DFT results

silver tetracyanoborate (P-43m), Cu-for-B substitution, 1 in every 4 substituted by DFT (r2SCAN) -> substitutional energy 3.75 eV
Ta2AlC MAX phase (P63/mmc), Li-for-Ta substitution, 1 in every 16 substituted by MS0 (remark: doubtful: it includes the strain energy of another functional's geometry) -> substitutional energy 1.28 eV
NaCuHf2Se5 (P21/m), Zn-for-Cu substitution, 1 in every 4 substituted by DFT (PBEsol) -> substitutional energy 0.14 eV
Bi2STeI2, Se-for-I substitution (site 2 of 2) in a sheet, 1 in every 12 substituted by PET-OMat-S (machine-learned potential) -> substitutional energy 0.66 eV